First-principles data

crystal; system; method; remark; result
Mo(110) (clean surface); "reaction [C2H5S]* + Mo(CO)6 → [C2H5S]Mo(CO)5* + CO at a full inhibitor layer of diethyl sulfide (bound by Et2S → C2H5S* + C2H5*; 2.6 per nm²), 1.54 nm² cell, gas at 10 Pa"; transition-state theory on r²SCAN+rVV10; "not checked against measurements; from a constrained structure, not a true saddle; with estimated vibrations"; "Arrhenius parameter Ea for the rate constant from the adsorbed state at 250 °C 0.80 eV; log10 of the prefactor of the reaction from the adsorbed state in s⁻¹ at 250 °C 9.0; log10 of the surface reaction rate constant relative to the adsorbed state, k in s⁻¹, T = 250 °C 1.3; log10 of the rate constant of the reverse reaction in s⁻¹ at 250 °C 9.5; log10 of the reactive uptake coefficient at 250 °C -11.5"
(110)-oriented W with a (2×1) superstructure of O in threefold hollows (one O per two surface W atoms); "reaction RuCp2 → C10H9Ru* + H* (by C-H scission, with the H going to the surface's O; RuCp2 = bis(cyclopentadienyl)ruthenium), 1.13 nm² cell"; rev-vdW-DF2//r²SCAN+rVV10; not checked against measurements; reaction energy with the products still adsorbed, referenced to the separated reactants -0.28 eV
clean (100)-oriented TiN surface; "reaction MoCl5 → MoCl4* + Cl* at a full inhibitor layer of CF3C2H4SH (bound by CF3C2H4SH → C3H4SF3* + ½ H2; 5.6 per nm²), 1.78 nm² cell"; optB88-vdW//r²SCAN+rVV10; "not checked against measurements; the top may be a constrained point on the way into the layer"; "energy of the transition state with respect to the separated reactants 4.65 eV; increase in TS energy caused by the inhibitor, relative to the uninhibited surface, each at its best site 9.71 eV"
amorphous HfO2 with 6.7 OH per nm²; "reaction [C6H6N]* + GaCl3 → Cl* + [C6H6N]GaCl2 at a full inhibitor layer of aniline (bound by aniline + OH* → C6H6N* + H2O; 4.2 per nm²), 1.19 nm² cell, gas at 10 Pa"; transition-state theory on optB88-vdW//r²SCAN+rVV10; "not checked against measurements; from a constrained structure, not a true saddle; in the adsorbed product the ligand only bridges to the surface; one patch of a glass that a learned potential made; the top may be a constrained point on the way into the layer; with estimated vibrations"; "log10 of the net turnover frequency in s⁻¹ at 150 °C, neglecting competing reactions 0.2; log10 of the net turnover frequency in s⁻¹ at 250 °C, neglecting competing reactions -0.1; log10 of the net turnover frequency in s⁻¹ at 350 °C, neglecting competing reactions -0.2"
Ru(0001)-(2×2)-O (0.25 ML, hcp sites); "reaction MoCl5 → MoCl4* + Cl* at a full inhibitor layer of aniline (bound by aniline → C6H6N* + ½ H2; 4.0 per nm²), 1.76 nm² cell"; r²SCAN+rVV10; not checked against measurements; reaction energy with the products still adsorbed, referenced to the separated reactants -1.40 eV
methylated amorphous SiO2 (a model of SiOCH), with 2.8 Si-CH3 and 1.4 OH per nm², carrying the product of O-H* + Mo(cht)(CO)3 → O-Mo(CO)3(cht·H)*; reaction Mo(CO)3(cht·H)* + H2 → MoH(CO)3* + cht·H2, 1.45 nm² cell, gas at 10 Pa; transition-state theory on rev-vdW-DF2//r²SCAN+rVV10; "not checked against measurements; one patch of a glass that a learned potential made; the precursor's own reaction is doubtful; the slab may have a lower form; with estimated vibrations"; "kB T² d ln k_des/dT for the gaseous product at 250 °C 0.84 eV; log10[k_des(product) (s⁻¹)] at 250 °C 11.5"
Cu(111) (clean surface); "reaction HfCl4 → HfCl3* + Cl* at a full inhibitor layer of diethyl disulfide (bound by Et2S2 → 2 C2H5S*; 2.7 per nm²), less one molecule per cell,, 1.48 nm² cell"; optB88-vdW//r²SCAN+rVV10; "not checked against measurements; the inhibitors move aside, over an unknown barrier; the reference layer relaxed to a lower form"; "energy of the transition state with respect to the separated reactants -1.19 eV; reaction barrier from the adsorbed state 0.58 eV; increase in TS energy caused by the inhibitor, relative to the uninhibited surface, each at its best site -0.48 eV; reaction energy with the products still adsorbed, referenced to the separated reactants -1.57 eV"